{"formula": "N₂O* → N₂* + O* on EtCp-precovered Ru(0001) (1.9 EtCp/nm²)", "case": "surface cell area 1.59 nm²", "xc": "harmonic transition-state theory on rev-vdW-DF2", "remark": "this method missed its lab check on clean surfaces' barriers; the barrier may be too high, as the path starts above the reactants' lowest state; the saddle has no imaginary mode on a rigid slab; the saddle is mainly another motion than the bond's breaking", "log10 of the rate constant of the forward reaction in s⁻¹ at 200 °C": 7.0, "log10 of the rate constant of the forward reaction in s⁻¹ at 300 °C": 8.1, "log10 of the rate constant of the forward reaction in s⁻¹ at 400 °C": 8.8, "log10 of the reverse rate constant in s⁻¹ at 300 °C, per site at unit coverages": -14.2, "decadic logarithm of the reactive sticking coefficient at 300 °C in the absence of blocking by the layer": 0.0}
{"formula": "bond scission of adsorbed MoN(CO) that gives Mo(CO)* and N* on molybdenum (110)", "xc": "harmonic transition-state theory on RPBE//rev-vdW-DF2", "log10 of the rate constant of the forward reaction in s⁻¹ at 200 °C": 5.7, "log10 of the rate constant of the forward reaction in s⁻¹ at 300 °C": 6.9, "log10 of the rate constant of the forward reaction in s⁻¹ at 400 °C": 7.8, "log10 of the reverse rate constant in s⁻¹ at 300 °C, per site at unit coverages": 10.9}